Simulation summary

crystal  system  functional  remark  result
the reaction Al(acac)(CH3)2* → Al(CH3)2* + acac* on Al/Ru-terminated RuAl(110)  acac: acetylacetonate  harmonic transition-state theory on r²SCAN+rVV10//rev-vdW-DF2  the same calculation in rev-vdW-DF2 missed its lab check on barriers; the slab's lower magnetic state isn't used  log10 of the forward rate constant in s⁻¹ at 200 °C -0.4; log10 of the forward rate constant in s⁻¹ at 300 °C 2.0; log10 of the forward rate constant in s⁻¹ at 400 °C 3.7; log10 of the backward rate constant in site⁻¹ s⁻¹ at 300 °C and unit coverages 6.2; log10 of the reaction probability per gas-surface collision at 300 °C 0.0
TaBr5/Si-terminated TaSi2(10-12) with an Ta precoverage of 17.7 nm⁻²  1.53 nm² cell  r²SCAN+rVV10//rev-vdW-DF2  the same calculation in rev-vdW-DF2 missed its lab check on clean surfaces; the surface itself rearranges; an adsorbed state may be short-lived; it may split as it lands; the layer has a lower arrangement that the search missed  E_ads (negative if bound) -7.21 eV
amorphous Ga-Zn oxide (Ga:Zn = 1:2)  O atom (bonded to 4 Zn; 3.38 Å from the defect) at an O vacancy holding one H (charge -1; as H on metal; the missing O was bonded to 4 Zn; nearest metals Zn at 1.8 Å, Zn at 1.8 Å, Zn at 2.0 Å, Zn at 2.2 Å and Ga at 3.1 Å)  HSE06 on r²SCAN geometries  such values missed their lab check; a learned potential made the glass; it may ionize in a larger cell; metals trap two of the electrons, and in HSE06 such forms are almost never as stable as charge +1  ¹⁷O quadrupole coupling C_Q (eQV_zz/h) -3.37 MHz
uncovered (110) surface of SnO2 with the rutile structure  ordered monolayer of the alcohol C4H10O (R-OH → RO* + H*, R = butyl, H* on a surface anion), 2.33 molecules per nm², 1 per cell  rev-vdW-DF2  not checked against measurements; sensitive to the slab's thickness  per-molecule reaction energy ΔEr (from the uncoated surface and gaseous reactant, ΔEr < 0 favorable) -2.10 eV; energy change per unit area on reaction of the gas with the uncoated surface (negative if energy is released) -4.9 eV/nm²
bare Ir(111)  band of the skeletal bend at C bonded to three C and Pt (mixed with the skeletal bend at CH bonded to two C, Ir and Pt; Ir-C stretch of CH2 bonded to C and Ir; the 2nd highest in wavenumber of 3 such; one mode per cell) at the reacting site after the step Pt(MeCp)Me3 → C9H15Pt* + H* (Pt(MeCp)Me3 dissociates at a C-H bond of the ring's methyl), 1.0 nm² cell  rev-vdW-DF2  not checked against measurements; the product may have lower forms  IR intensity per cell from the dynamic dipole normal to the surface 2.5 km/mol
Ga_Si near the SiO2/GaN polar-face interfaces  5.9 Å into the amorphous SiO2 from interface 1, the Ga face, (0001), of GaN against SiO2, at a site bonded to 4 O  HSE06  one site in one model; this method missed its lab check  isotropic O-17 hyperfine coupling constant of the atom with the largest spin density, charge state 0 -43.0 MHz
Ti-site Cu at the Σ5 (210)[001] symmetric tilt grain boundary of cubic rock-salt TiN  one solute atom per 0.80 nm²  r²SCAN  not checked against measurements  effect of solute on work of separation, per solute atom, Rice-Wang (positive = cohesion-enhancing, negative = embrittling), ground-state solute site on either fracture surface -0.44 eV; solute-induced change in work of separation, with the solute at its most stable site on either fracture surface -0.09 J/m²; segregation energy at the free surface for the solute in its preferred site on either fracture surface, zero at a substitutional site in bulk TiN (negative = segregates) -1.33 eV
sapphire (alumina)  nitrogen-copper pair (N_O–Cu_i), charge +2, spin 1, about C1 symmetry, nucleus: Cu with 5 O at 1.93 to 2.01 Å, 1 N at 1.94 Å and 2 Al at 2.26 to 2.28 Å, part of the defect and with the most spin  HSE06  transition-metal guests' couplings missed their lab check; much of the isotropic part may be the PAW potential's error; the orbital term is left out, and may be large  copper-63 hyperfine interaction along the principal axis of weakest coupling -171 MHz; principal copper-63 hyperfine component of intermediate magnitude -186 MHz; ⁶³Cu hyperfine A-tensor eigenvalue with the largest absolute value -329 MHz; ⁶³Cu Fermi contact term due to core polarisation -129 MHz